First-principles data

1. the reaction HCOOH* → HCOO* + H* on Mo(110) precovered with 5.3 Cl per nm², 1.12 nm² cell: optB88-vdW//rev-vdW-DF2 (remark: the same calculation in rev-vdW-DF2 missed its lab check on clean surfaces' barriers; the barrier may be too high, as the path starts above the reactants' lowest state; the layer rearranges into a higher form than its reference, and a lower one may exist) transition-state energy relative to that on the clean surface, both referenced to the gas phase 0.54 eV